YPd4Cu2Si (R-3m) (-1.5% biaxial strain in the (0001) plane) was studied in r2SCAN+D3(BJ)-ATM+SOC, where its cell volume per atom equals 14.9 A^3/atom.

MnSnSe4 (P2/m) (spins up-up-down-down) was studied in rVV10, where its density of states within about 0.4 eV of the Fermi energy equals 0.386 states/eV per atom and its highest spin moment of any atom equals 2.836 μB.

Within mBEEF, tetragonal Al4CN2Se (I-42m, No. 121) is found to have an effective mass of electrons of 0.25 m_0.

Within WC, Mn3CdGe2 (P6/mmm) is found to have a net spin moment of 1.14 μB/atom.